crystal & symmetry & theory & result \\
\hline
IrZn3 & I4/mmm, #139 & r2SCAN meta-GGA & ρ × λ (worst axis) 17.5 ×10⁻¹⁶ Ω m² \\
Fe2Ni & P-3m1, #164 & r2SCAN meta-GGA & ρ × λ (worst axis) 9.33 ×10⁻¹⁶ Ω m²; transport spin polarisation 60 % \\
VCrMn2 & P4/mmm, #123 & r2SCAN meta-GGA & ρ × λ (worst axis) 13.9 ×10⁻¹⁶ Ω m²; transport spin polarisation 95 % \\
Ta2AuAl & Pmmm, #47 & r2SCAN meta-GGA & ρ × λ (worst axis) 27.1 ×10⁻¹⁶ Ω m² \\
CaMg2Cu4 & I4/mmm, #139 & r2SCAN meta-GGA & ρ × λ (worst axis) 14.5 ×10⁻¹⁶ Ω m² \\
Mo2Ni8Pd & C2/m & r2SCAN meta-GGA & ρ × λ (worst axis) 17.2 ×10⁻¹⁶ Ω m²; transport spin polarisation -1 % \\
Zr8C3ON4 & R-3m, #166 & r2SCAN meta-GGA & ρ × λ (worst axis) 14.8 ×10⁻¹⁶ Ω m² \\
WCr5Ir6 & P2/m, #10 & r2SCAN meta-GGA & ρ × λ (worst axis) 14.1 ×10⁻¹⁶ Ω m² \\
BaLaAu2Sb2 & P6_3/mmc, #194 & r2SCAN+rVV10 & ρ × λ (worst axis) 73.4 ×10⁻¹⁶ Ω m² \\
Pr3TiSb5 & P6_3/mcm, #193 & r2SCAN+rVV10 & ρ × λ (worst axis) 53.3 ×10⁻¹⁶ Ω m² \\
Ag3Zn3Al & P63/m & r2SCAN meta-GGA & ρ × λ (worst axis) 11.3 ×10⁻¹⁶ Ω m² \\
Zr2TiN & Immm & r2SCAN meta-GGA & ρ × λ (worst axis) 24.9 ×10⁻¹⁶ Ω m² \\
CoRh6Pt2 & C2/m, #12 & r2SCAN meta-GGA & ρ × λ (worst axis) 7.99 ×10⁻¹⁶ Ω m²; transport spin polarisation -13 % \\
LaZn4Ga3 & P4/mmm, #123 & r2SCAN meta-GGA & ρ × λ (worst axis) 24.5 ×10⁻¹⁶ Ω m² \\
Ba3AgAs4 & Immm, #71 & r2SCAN+rVV10 & ρ × λ (worst axis) 701 ×10⁻¹⁶ Ω m² \\
Y2Ga4Al3 & Cmce, #64 & r2SCAN meta-GGA & ρ × λ (worst axis) 28.0 ×10⁻¹⁶ Ω m² \\